Calculated properties

compound	space group	system	functional	largest lasting moment of a d shell in the paramagnet [μB]	largest instantaneous moment of a d shell [μB]
CoPt5	P4/mmm	(110) surface, 7.7 Å film	PBEsol+DMFT	1.792	1.989